Computed values

r²SCAN on HSE06 geometries gives a H–vacancy defect pair (Hᵢ–V_O) in tetragonal O₄SiZr [I4₁/amd] (charge -2, spin 1/2, about C1 symmetry, nucleus: Si with 4 O at 1.59 to 1.64 Å, 3.23 Å from the atom with the most spin) a Voronoi spin population of the atom of 0.004 electrons.
G0W0@ωB97X-D3(BJ)//ωB97X-D3(BJ) gives gaseous IrOBr2 (name: dibromooxoiridium) (remark: not checked against measurements) an IE of occupied level 13, numbered from the top with degenerate levels merged of 14.2 eV, an IE of occupied level 14, numbered from the top with degenerate levels merged of 15.6 eV, an IE of occupied level 15, numbered from the top with degenerate levels merged of 15.7 eV, an IE of occupied level 16, numbered from the top with degenerate levels merged of 15.7 eV, an IE of occupied level 17, numbered from the top with degenerate levels merged of 16.1 eV and an IE of occupied level 18, numbered from the top with degenerate levels merged of 24.7 eV.
PBEsol on HSE06 geometries predicts that Ca on Al's site next to Li on Al's site in wurtzite AlN [P63mc] (charge -2, spin 1/2, about Cs symmetry, nucleus: Al with 4 N at 1.83 to 1.90 Å, 1.83 Å from the atom with the most spin, mean of 2 alike) (remark: the isotropic part lacks core polarization) has an isotropic hyperfine parameter a for ²⁷Al of -22.9 MHz and a ²⁷Al anisotropic hyperfine constant b (A∥ = a + 2b) of 0.74 MHz.
ωB97M-V without VV10//ωB97X-D3(BJ) gives gaseous Mo(CO)4(py) (name: tetracarbonyl(pyridine)molybdenum) (remark: not checked against measurements) an isotropic static electronic polarizability of 26.3 Å3.
DFT (r2SCAN) gives WC [P-6m2] (WC-type structure, under a constant hydrostatic tension of 2 GPa, in tension along [2-1-10], other stresses relaxed, stress and strain counted from the hydrostatic state) a W-C bond length (most elongated bond of this type) under a tensile strain of 12.5% of 2.293 angstrom, a W-C bond length (most elongated bond of this type) under a tensile strain of 15% of 2.312 angstrom, a W-C bond length (most elongated bond of this type) under a tensile strain of 17.5% of 2.333 angstrom, a W-C bond length (most elongated bond of this type) under a tensile strain of 20% of 2.354 angstrom, a W-C bond length (most elongated bond of this type) under a tensile strain of 22.5% of 2.375 angstrom and a W-C bond length (most elongated bond of this type) under a tensile strain of 25% of 2.392 angstrom.
RPBE ΔSCF on r²SCAN+rVV10 geometries predicts that a surface Ir atom (bonded to 9 Ir, and to C of the adsorbate; 0.1 Å above the adsorbate-free surface's top heavy atom) beside the adsorbed product of the step OMe* → O* + CH3* (earlier: OMe is adsorbed alone) on bare Ir(111) surface (surface concentration Γ = 0.98 nm⁻²) (remark: the product may have lower forms) has an Ir 4f7/2 binding energy (referenced to the Fermi level, calibrated to one measured line) of 60.44 eV and an Ir 4f7/2 BE shift from the substrate signal of -0.36 eV.
LAK on r²SCAN geometries predicts that an O atom (bonded to 2 Ga and 1 Zn at 1.87 to 1.96 Å) in amorphous In-Ga-Zn-O (In:Ga:Zn = 1:3:2) (pristine, quenched model 6) (remark: such values missed their lab check; a learned potential made the glass) has a ¹⁷O quadrupole coupling C_Q (eQV_zz/h) of 4.23 MHz.
DFT (r2SCAN) gives Cu on Al's site in InAlP2 [P-4m2] a shortest Cu–P separation, defect charge +1 of 2.30 angstrom, a Cu off-site displacement, q = +1 of 0.02 angstrom, a shortest Cu–P separation, defect charge 0 of 2.29 angstrom, a Cu off-site displacement, q = 0 of 0.08 angstrom, a shortest Cu–P separation, defect charge -1 of 2.32 angstrom and a Cu off-site displacement, q = -1 of 0.01 angstrom.
HSE06 on r²SCAN geometries gives interstitial Cu at the In core of the 30° Shockley partial in cubic InP [F4̄3m] (Burgers vector 1/6⟨112⟩, line along ⟨110⟩, glide plane (111), core structure: glide set, with its core atoms paired along the line, one defect per 16.7 Å of line) (remark: the same calculation in r2SCAN missed its lab check in Si; includes the potential of a charged line, which depends on the cell) a defect–dislocation interaction energy, attraction counted as positive, Fermi energy 0.83 eV above the valence band edge of 0.41 eV and a defect–dislocation interaction energy, attraction counted as positive, Fermi energy 1.33 eV above the valence band edge of 0.41 eV.
r²SCAN+rVV10 predicts that polar orthorhombic (Pca21) Hf0.5Zr0.5O2 with La on 6.25% of the cation sites and Ta on 6.25% of the cation sites ((001) film at -2% biaxial strain, one quasi-random Hf14Zr14La2Ta2O64 cell, uniform polarization reversal through the tetragonal structure) (remark: this method missed its lab check; real films switch at far lower fields) has a homogeneous-switching coercive field from the path's steepest slope, forward of 10.3 MV/cm and an intrinsic E_c from the steepest slope of the path (backward) of 11.6 MV/cm.
r²SCAN on HSE06 geometries predicts that interstitial H next to interstitial H in rutile TiO2 [P42/mnm] (charge 0, spin 1, about C1 symmetry, nucleus: Ti with 6 O at 1.99 to 2.04 Å, 7.49 Å from the atom with the most spin) (remark: not checked against measurements) has a nuclear quadrupole coupling constant C_Q of ⁴⁷Ti of 12.9 MHz.
DFT (PBEsol) gives the band of the bend of OH bonded to Si (3 modes per cell) at the reacting site before the step O-H* + HfCl4 → O-HfCl3* + HCl on β-Si3N4(0001) with 6.0 OH and 6.0 NH per nm² (1.5 nm² cell) (remark: such values missed their lab check in r2SCAN+rVV10) an intensity-weighted average harmonic wavenumber of 1039 cm^-1.
LAK on r²SCAN geometries gives V-doped 4H-SiC (P6₃mc, 1.3×10²¹ cm⁻³, 2.78% of Si sites substituted) (ordered neutral k-site dopants, 4 C neighbors, undoped-host lattice (r2SCAN), site sym. m, w/o SOC) (remark: not checked against measurements; another form is close in energy, and other methods may prefer it) a theoretical centroid of the lowest majority-spin in-gap impurity band above the VBM of 1.15 eV, a theoretical bottom of the lowest-lying majority-spin impurity band within the bandgap, relative to the VBM of 1.07 eV, a theoretical top of the lowest majority-spin impurity band in the gap above the valence band edge of 1.26 eV, an occupation of the lowest majority-spin impurity-derived band between the VBM and CBM of 100 %, a PDOS weight on V of the lowest majority-spin in-gap impurity state of 82 % and a projection onto V's neighbours of the lowest-lying spin-majority in-gap impurity band of 5 %.
LDA on r²SCAN+rVV10 geometries predicts that a wurtzite Al₀.₆₇Sc₀.₃₃N(0001) thin-film capacitor with its top and bottom Mo(110) electrodes shorted together (8 cation planes thick, ordered alloy with zigzag chains of the rarer cation, bcc Mo strained to fit the film, abrupt single-domain model, with Al in place of the metal of the electrode's first plane at its top interface, at the bottom electrode) (remark: the same calculation in r2SCAN+rVV10 missed its lab check; an electrode reconstructed; includes any change in the interface's bonding) has a ferroelectric modulation of the electron barrier height (polarisation away from minus towards the electrode) of -0.37 eV.
DFT (r2SCAN) predicts that Sr on Ga's site in ZnInGaO4 [R3m] (ordered model, charge -1) has an on-site IFC of Sr (softest axis) of 14.9 eV/Å², an on-site force constant of Sr along the intermediate principal axis of 15.2 eV/Å² and a Sr self-force constant along the stiffest principal axis of 15.2 eV/Å².
optB86b-vdW gives a bilayer of GaSe-type Ga2SeTe (Te-Ga-Ga-Se from the bottom) on ZrSe2 in AbC AccA stacking (stacking sequence read from the bottom up, capital letters denote anions, lattice-matched by strain) (remark: not checked against measurements; rough, as the gap is nearly or fully closed) a vacuum-aligned VBM (upper-side vacuum) of -5.239 eV and a CB edge position vs. top vacuum level of -5.242 eV.